When near-interface P_Si–H complex in HfO2/SiO2/Si0.75Ge0.25(001) with Si0.75Ge0.25 strained to Si (3.1 Å beneath interface 1 in Si0.75Ge0.25, upper (001) Si0.75Ge0.25–SiO2 interface) is calculated with r²SCAN (remark: one site in one model; one charge is only metastable; the passivant doesn't stay bonded at the defect; the same calculation in HSE06 missed its lab check), the ε(+2/+1) − E_VBM, Si0.75Ge0.25 is -0.09 eV. When a Si vacancy near the interface of SiO2 on relaxed Si0.75Ge0.25(001) (3.8 Å into the Si0.75Ge0.25 from interface 1, at a site bonded to 1 Ge + 3 Si) is calculated with HSE (remark: one site in one model; one charge is only metastable; includes a wider rearrangement of the stack; the defect moves or rebonds away from this site; not converged with the cell's size; this method missed its lab check), the ε(0/-1) − E_VBM, Si0.75Ge0.25 is 1.25 eV, the trap depth below the Si0.75Ge0.25 conduction band edge, 0/-1 transition is -0.24 eV, the Fermi level above the amorphous SiO2 VBM at which charge states 0 and -1 have equal formation energy is 5.41 eV and the CTL (0/-1) depth below the a-SiO2 CBM is 2.06 eV. When Pt on Si's site near the interface of pseudomorphic Si0.75Ge0.25 on Si(001) (2.1 Å from interface 1 on the Si0.75Ge0.25 side, site with 4 Si neighbors) is calculated with r²SCAN (remark: one site in one model), the ε(0/-1) − E_VBM, Si0.75Ge0.25 is 0.46 eV.